{"formula": "tetragonal Mg3Ag4Al intermetallic", "sg": "I4/mmm", "case": "cadmium-on-magnesium substitution (14-fold site), 1 out of 15", "xc": "PET-MAD-S 1.6 (machine-learned potential)", "substitution energy [eV]": 0.3}
{"formula": "ReSeTe", "case": "sulfur-on-selenium substitution (site 1 of 2) in a sheet, 1 out of 12", "xc": "DFT-HSE06", "substitution energy [eV]": -0.3}
{"formula": "MgSiO3 post-perovskite", "sg": "Cmcm", "case": "chromium-on-silicon substitution, 1 out of 12", "xc": "r2SCAN+rVV10", "substitution energy [eV]": 2.3}
{"formula": "monoclinic H6AlO4Br", "sg": "C2/c", "case": "chlorine-on-bromine substitution, 1 out of 4", "xc": "BEEF-vdW", "remark": "doubtful: it includes the strain energy of another functional's geometry", "substitution energy [eV]": -0.3}
{"formula": "CaIrNiP2", "sg": "I-4m2", "case": "Te substituting for P, 1 in 10", "xc": "DFT-r2SCAN", "substitution energy [eV]": 1.1}
{"formula": "hexagonal TiMoS2Te2", "sg": "P-6m2", "case": "indium-on-molybdenum substitution, 1 out of 4", "xc": "MACE-MPA-0 (machine-learned potential)", "remark": "doubtful: it includes the strain energy of another functional's geometry", "substitution energy [eV]": 2.6}
{"formula": "NiAgCu2In8", "sg": "C222", "case": "Li substituting for Cu (next to 8 In and 2 Ni), 1 in 6", "xc": "MACE-MPA-0 (machine-learned potential)", "substitution energy [eV]": -0.5}
{"formula": "C40 CrSi2", "case": "rhenium-on-silicon substitution, 1 out of 18", "xc": "DFT-r2SCAN", "substitution energy [eV]": 3.0}
{"formula": "Sr2AlNbO6", "sg": "Fm-3m", "case": "Ru substituting for Al, 1 in 4", "xc": "DFT-r2SCAN", "substitution energy [eV]": 6.4}
{"formula": "rhombohedral HfTeH2", "sg": "R3m", "case": "iodine-on-tellurium substitution, 1 out of 16", "xc": "DFT (LDA)", "remark": "doubtful: it includes the strain energy of another functional's geometry", "substitution energy [eV]": 0.4}
{"formula": "rhombohedral ordered W0.5Mo0.5STe", "sg": "R3m", "case": "bismuth-on-sulfur substitution (next to 3 Mo), 1 out of 8", "xc": "rVV10", "substitution energy [eV]": 2.2}
{"formula": "CuAl3As2Se2", "sg": "P-4m2", "case": "P substituting for As, 1 in 8", "xc": "MACE-MPA-0 (machine-learned potential)", "substitution energy [eV]": -0.3}
{"formula": "hexagonal Hf4C2AsTe", "sg": "P-6m2", "case": "zirconium-on-hafnium substitution (site 1 of 2), 1 out of 16", "xc": "PET-OMat-S (machine-learned potential)", "substitution energy [eV]": -0.1}
{"formula": "layered perovskite Sr2RuO4", "sg": "I4/mmm", "case": "N substituting for O (next to 1 Ru), 1 in 20", "xc": "DFT-PBEsol", "substitution energy [eV]": 4.0}
{"formula": "beta-Mn-type Mo3Al2C", "case": "chromium-on-molybdenum substitution, 1 out of 12", "xc": "MACE-MPA-0 (machine-learned potential)", "substitution energy [eV]": 0.0}
{"formula": "Cd3In2GeO8", "sg": "P1", "case": "Ga substituting for Cd (site 1 of 3), 1 in 6", "xc": "DFT-r2SCAN", "substitution energy [eV]": -1.7}